First-principles data

Within binary-encounter-Bethe (BEB) theory on Hartree-Fock orbitals with an ωB97M-V threshold, gaseous SiCl(OMe)3 (name: chlorotrimethoxysilane) (remark: not checked against measurements) is found to have a σ_ion (total, electron impact, 12 eV) of 0.221 Å², a σ_ion (total, electron impact, 15 eV) of 1.45 Å², a σ_ion (total, electron impact, 20 eV) of 4.76 Å², a σ_ion (total, electron impact, 30 eV) of 10.6 Å², a σ_ion (total, electron impact, 50 eV) of 16.0 Å² and a σ_ion (total, electron impact, 70 eV) of 17.6 Å².
gaseous CuCl(PF3) (name: chloro(trifluorophosphine)copper) was studied in binary-encounter-Bethe (BEB) theory on Hartree-Fock orbitals with an ωB97M-V threshold (remark: not checked against measurements; Hartree-Fock's electronic state may differ from DFT's), where its σ_ion (total, electron impact, 12 eV) equals 0.533 Å², its σ_ion (total, electron impact, 15 eV) equals 1.50 Å², its σ_ion (total, electron impact, 20 eV) equals 3.08 Å², its σ_ion (total, electron impact, 30 eV) equals 5.98 Å², its σ_ion (total, electron impact, 50 eV) equals 9.16 Å² and its σ_ion (total, electron impact, 70 eV) equals 10.4 Å².
gaseous GeOF2 (name: difluorooxogermanium) was studied in binary-encounter-Bethe (BEB) theory on Hartree-Fock orbitals with an ωB97M-V threshold (remark: not checked against measurements), where its σ_ion (total, electron impact, 12 eV) equals 0.00817 Å², its σ_ion (total, electron impact, 15 eV) equals 0.263 Å², its σ_ion (total, electron impact, 20 eV) equals 0.992 Å², its σ_ion (total, electron impact, 30 eV) equals 2.77 Å², its σ_ion (total, electron impact, 50 eV) equals 4.66 Å² and its σ_ion (total, electron impact, 70 eV) equals 5.43 Å².
gaseous Ta(iPr)F4 (name: tetrafluoro(isopropyl)tantalum) was studied in binary-encounter-Bethe (BEB) theory on Hartree-Fock orbitals with an ωB97M-V threshold (remark: not checked against measurements; Hartree-Fock's electronic state may differ from DFT's), where its σ_ion (total, electron impact, 12 eV) equals 0.168 Å², its σ_ion (total, electron impact, 15 eV) equals 0.618 Å², its σ_ion (total, electron impact, 20 eV) equals 2.60 Å², its σ_ion (total, electron impact, 30 eV) equals 7.25 Å², its σ_ion (total, electron impact, 50 eV) equals 11.9 Å² and its σ_ion (total, electron impact, 70 eV) equals 13.7 Å².
Within binary-encounter-Bethe (BEB) theory on Hartree-Fock orbitals with an ωB97M-V threshold, gaseous SiH2FBr (name: bromofluorosilane) (remark: not checked against measurements) is found to have a σ_ion (total, electron impact, 12 eV) of 0.120 Å², a σ_ion (total, electron impact, 15 eV) of 1.02 Å², a σ_ion (total, electron impact, 20 eV) of 2.80 Å², a σ_ion (total, electron impact, 30 eV) of 5.43 Å², a σ_ion (total, electron impact, 50 eV) of 7.51 Å² and a σ_ion (total, electron impact, 70 eV) of 7.92 Å².
Within binary-encounter-Bethe (BEB) theory on Hartree-Fock orbitals with an ωB97M-V threshold, gaseous YCl3(NHMe2) (name: trichloro(dimethylamine)yttrium) (remark: not checked against measurements; Hartree-Fock's electronic state may differ from DFT's) is found to have a σ_ion (total, electron impact, 12 eV) of 0.143 Å², a σ_ion (total, electron impact, 15 eV) of 2.67 Å², a σ_ion (total, electron impact, 20 eV) of 7.39 Å², a σ_ion (total, electron impact, 30 eV) of 13.9 Å², a σ_ion (total, electron impact, 50 eV) of 19.3 Å² and a σ_ion (total, electron impact, 70 eV) of 20.4 Å².
Within binary-encounter-Bethe (BEB) theory on Hartree-Fock orbitals with an ωB97M-V threshold, gaseous SbO2Cl (name: chlorodioxoantimony) (remark: not checked against measurements) is found to have a σ_ion (total, electron impact, 12 eV) of 0.0386 Å², a σ_ion (total, electron impact, 15 eV) of 0.520 Å², a σ_ion (total, electron impact, 20 eV) of 2.43 Å², a σ_ion (total, electron impact, 30 eV) of 5.33 Å², a σ_ion (total, electron impact, 50 eV) of 7.94 Å² and a σ_ion (total, electron impact, 70 eV) of 8.69 Å².
Within binary-encounter-Bethe (BEB) theory on Hartree-Fock orbitals with an ωB97M-V threshold, gaseous SnCl4(NHMe2) (name: tetrachloro(dimethylamine)tin) (remark: not checked against measurements) is found to have a σ_ion (total, electron impact, 12 eV) of 0.325 Å², a σ_ion (total, electron impact, 15 eV) of 2.56 Å², a σ_ion (total, electron impact, 20 eV) of 7.87 Å², a σ_ion (total, electron impact, 30 eV) of 15.4 Å², a σ_ion (total, electron impact, 50 eV) of 21.7 Å² and a σ_ion (total, electron impact, 70 eV) of 22.9 Å².
gaseous RuHCl2 (name: dichlorohydridoruthenium) was studied in binary-encounter-Bethe (BEB) theory on Hartree-Fock orbitals with an ωB97M-V threshold (remark: not checked against measurements; Hartree-Fock's electronic state may differ from DFT's), where its σ_ion (total, electron impact, 12 eV) equals 0.225 Å², its σ_ion (total, electron impact, 15 eV) equals 1.49 Å², its σ_ion (total, electron impact, 20 eV) equals 4.20 Å², its σ_ion (total, electron impact, 30 eV) equals 7.75 Å², its σ_ion (total, electron impact, 50 eV) equals 10.6 Å² and its σ_ion (total, electron impact, 70 eV) equals 11.1 Å².
Within binary-encounter-Bethe (BEB) theory on Hartree-Fock orbitals with an ωB97M-V threshold, gaseous Ti(CF3)Cl3 (name: trichloro(trifluoromethyl)titanium) (remark: not checked against measurements; Hartree-Fock's electronic state may differ from DFT's) is found to have a σ_ion (total, electron impact, 12 eV) of 0.0761 Å², a σ_ion (total, electron impact, 15 eV) of 0.785 Å², a σ_ion (total, electron impact, 20 eV) of 3.80 Å², a σ_ion (total, electron impact, 30 eV) of 8.71 Å², a σ_ion (total, electron impact, 50 eV) of 13.4 Å² and a σ_ion (total, electron impact, 70 eV) of 14.9 Å².
gaseous HCHO (name: formaldehyde) was studied in binary-encounter-Bethe (BEB) theory on Hartree-Fock orbitals with an ωB97M-V threshold (remark: not checked against measurements), where its σ_ion (total, electron impact, 12 eV) equals 0.0901 Å², its σ_ion (total, electron impact, 15 eV) equals 0.341 Å², its σ_ion (total, electron impact, 20 eV) equals 0.949 Å², its σ_ion (total, electron impact, 30 eV) equals 2.16 Å², its σ_ion (total, electron impact, 50 eV) equals 3.36 Å² and its σ_ion (total, electron impact, 70 eV) equals 3.75 Å².
Within binary-encounter-Bethe (BEB) theory on Hartree-Fock orbitals with an ωB97M-V threshold, gaseous BCl2(OSiMe3) (name: dichloro(trimethylsiloxy)borane) (remark: not checked against measurements) is found to have a σ_ion (total, electron impact, 12 eV) of 0.281 Å², a σ_ion (total, electron impact, 15 eV) of 1.78 Å², a σ_ion (total, electron impact, 20 eV) of 6.36 Å², a σ_ion (total, electron impact, 30 eV) of 13.1 Å², a σ_ion (total, electron impact, 50 eV) of 18.8 Å² and a σ_ion (total, electron impact, 70 eV) of 20.1 Å².
gaseous ZrClBr3 (name: tribromochlorozirconium) was studied in binary-encounter-Bethe (BEB) theory on Hartree-Fock orbitals with an ωB97M-V threshold (remark: not checked against measurements; Hartree-Fock's electronic state may differ from DFT's), where its σ_ion (total, electron impact, 12 eV) equals 0.176 Å², its σ_ion (total, electron impact, 15 eV) equals 2.52 Å², its σ_ion (total, electron impact, 20 eV) equals 7.35 Å², its σ_ion (total, electron impact, 30 eV) equals 13.0 Å², its σ_ion (total, electron impact, 50 eV) equals 17.0 Å² and its σ_ion (total, electron impact, 70 eV) equals 17.5 Å².
gaseous Cl2O (name: dichlorine monoxide) was studied in binary-encounter-Bethe (BEB) theory on Hartree-Fock orbitals with an ωB97M-V threshold (remark: not checked against measurements), where its σ_ion (total, electron impact, 12 eV) equals 0.104 Å², its σ_ion (total, electron impact, 15 eV) equals 0.751 Å², its σ_ion (total, electron impact, 20 eV) equals 2.25 Å², its σ_ion (total, electron impact, 30 eV) equals 4.63 Å², its σ_ion (total, electron impact, 50 eV) equals 6.77 Å² and its σ_ion (total, electron impact, 70 eV) equals 7.33 Å².
Within binary-encounter-Bethe (BEB) theory on Hartree-Fock orbitals with an ωB97M-V threshold, gaseous InCl2(OtBu) (name: (tert-butoxo)dichloroindium) (remark: not checked against measurements) is found to have a σ_ion (total, electron impact, 12 eV) of 0.214 Å², a σ_ion (total, electron impact, 15 eV) of 1.84 Å², a σ_ion (total, electron impact, 20 eV) of 6.44 Å², a σ_ion (total, electron impact, 30 eV) of 13.2 Å², a σ_ion (total, electron impact, 50 eV) of 19.2 Å² and a σ_ion (total, electron impact, 70 eV) of 20.8 Å².
Within binary-encounter-Bethe (BEB) theory on Hartree-Fock orbitals with an ωB97M-V threshold, gaseous CoH2F (name: fluorodihydridocobalt) (remark: not checked against measurements; its ionization threshold is unsure; Hartree-Fock's electronic state may differ from DFT's; a ground state's spin is unsure; a species has a lower, rearranged form) is found to have a σ_ion (total, electron impact, 12 eV) of 0.119 Å², a σ_ion (total, electron impact, 15 eV) of 0.406 Å², a σ_ion (total, electron impact, 20 eV) of 1.33 Å², a σ_ion (total, electron impact, 30 eV) of 2.85 Å², a σ_ion (total, electron impact, 50 eV) of 4.30 Å² and a σ_ion (total, electron impact, 70 eV) of 4.85 Å².